First-principles data

compound, system, method, remark, result
unsupported (110) nanosheet comprising 8 cationic layers of m-Hf0.5Zr0.5O2 (P21/c), "ordering: alternating Hf/Zr planes, surface substitution: O → 2 F, substitutions per face per cell: 3, cell area: 38 Å²", r²SCAN+rVV10, not checked against measurements; the k-mesh can miss a band edge, ionization potential (IP) at the face with the higher vacuum level 9.95 eV; surface ionization potential on the side where the vacuum level lies lower 9.78 eV; electron affinity χ on the side with the higher vacuum level 5.43 eV; EA (lower-vacuum-level face) 5.26 eV; calculated E_gap (counting any surface states) 4.52 eV
gas-phase dissociative ionization e⁻ + InMe2(SMe) → InMe(SMe) + CH3⁺ + 2 e⁻, -, ωB97M-V//ωB97X-D3(BJ), not checked against measurements, thermochemical threshold Eth(0 K) 12.44 eV
"single adatom of Ru at a step of type A (square microfacet) on Ru(0001), its edge row having Ag in every third site", -, RPBE, "the same calculation in r2SCAN+rVV10 missed its lab check on metal adatoms; the adatom is metastable, as it's lower once it enters or rearranges the surface; the added element's arrangement is assumed", "adatom adsorption energy at the lower step edge, referenced to the isolated atom (negative if bound) -5.732 eV"
"InGaZnO4:Hf (R3m, 25% substitution on the In site, [Hf] = 3.1×10²¹ cm⁻³)", "non-SOC calculation, crystal with distinct Ga and Zn layers, ordered array of charge-neutral dopants, undoped lattice constants from r2SCAN", TASK on r²SCAN geometries, the same calculation in HSE06 missed its lab check, Fermi level with the valence band maximum set to zero 4.441 eV; increase in the optical absorption threshold energy 1.779 eV; m*_opt (electrons) 0.702 m_e; unscreened Drude plasma energy 2.45 eV
reaction SiN(CH3)2(a) → N(CH3)2(a) + Si(a) on NbSi2(10-12) (Si termination), -, optB88-vdW//rev-vdW-DF2, "the same calculation in rev-vdW-DF2 missed its lab check; a lower path, on which other bonds change too, may exist", reaction barrier measured from the adsorbed reactant 0.82 eV
zincblende AlN with 41.7% Sc cation substitution, "no applied stress, one SQS realization with cell contents Al28Sc20N48", r²SCAN+rVV10, -, Al effective coordination number 4.0; mean bond length around Al 1.915 Å; Sc effective coordination number 4.0; mean bond length around Sc 2.077 Å; N effective coordination number 3.8; mean bond length around N 1.965 Å
the gas-phase reaction Ti(CH3CH(CH3)O)4 → Ti(CH3CH(CH3)O)3 + CH3CH(CH3)O, -, r²SCAN+rVV10//PBE0-D3(BJ), not checked against measurements, ΔH_298K of reaction 409.1 kJ mol⁻¹
HI* → H* + I* on Al-terminated Al3Ta(110), -, r²SCAN+rVV10//rev-vdW-DF2, "the same calculation in rev-vdW-DF2 missed its lab check; no saddle, as the path falls straight to the products; the top lies below the separated reactants or products", "forward barrier on the proposed reaction coordinate, measured from the adsorbed reactant -0.02 eV; highest energy on the proposed pathway, relative to the vapour-phase reactant -0.33 eV"